Simulation summary

| Formula | Theory | Result |
|---|---|---|
| S-doped Mo Σ5(210) GB (tight-site substitution) | DFT (r2SCAN) | segregation energy normalized by the number of defects -2.71 eV; GB energy 0.29 J/m^2; excess volume ΔV/A 0.935 Å; specific resistance 1.265 fΩ m² |
| (10-12) grain boundary in Ru with a vacancy at the expanded site | DFT (r2SCAN) | segregation energy normalized by the number of defects -0.393 eV; GB energy 3.254 J/m^2; excess volume ΔV/A 0.901 Å |
| Cu Σ11(113) GB + O_Cu (loose site, 4× cell) | DFT (r2SCAN) | segregation energy normalized by the number of defects -0.0300 eV; excess volume ΔV/A 0.417 Å |
| Ru (10-12) grain boundary with substitutional O at the loose site | DFT (r2SCAN) | segregation energy normalized by the number of defects -0.29 eV; GB energy 0.73 J/m^2; excess volume ΔV/A 1.02 Å |
| (10-11) ruthenium grain boundary containing a substitutional sulfur impurity at its compact site | LDA (Quantum ESPRESSO, on a learned potential's structure, mesh ang: 32) | segregation energy normalized by the number of defects -1.38 eV |
| a Σ9(221) grain boundary in Mo with its roomy atom taken out | HSE06 (our DFT code, on a learned potential's structure, mesh ang: 24) | segregation energy normalized by the number of defects -0.586 eV; GB energy 4.07 J/m^2 |
| Σ = 5 (210) grain boundary in copper with a substitutional S solute occupying the roomy site | DFT (r2SCAN) | segregation energy normalized by the number of defects -1.26 eV; GB energy -0.406 J/m^2; excess volume ΔV/A 1.35 Å; specific resistance 0.849 fΩ m² |
| Mo Σ11(113) GB with a loose-site vacancy and co-segregated interstitials O (site 1) and S (site 3) | DFT (r2SCAN) | segregation energy normalized by the number of defects -2.04 eV; excess volume ΔV/A 1.70 Å |